Within r2SCAN, CaCN2 (P63/mmc) is found to have a calculated band gap of 3.96 eV.